DFT results

HCl on unpassivated, bare Cu(100) (0.99 intact molecules per nm²) was studied in r²SCAN+rVV10 (remark: at best metastable, as a reacted form is lower in r2SCAN+rVV10), where its shortest bond from adsorbate Cl to surface Cu equals 2.77 Å and its largest change in Cl-H bond length on adsorption equals 0.022 Å.
Within r²SCAN+rVV10, BCl₃ adsorbed at the bare (111) facet of Cu₂O (0.81 intact molecules per nm²) (remark: the surface is metastable, as it has a lower form) is found to have a shortest bond from adsorbate Cl to surface Cu of 2.20 Å, a shortest bond from adsorbate B to surface O of 1.41 Å and a largest change in B-Cl bond length on adsorption of 0.246 Å.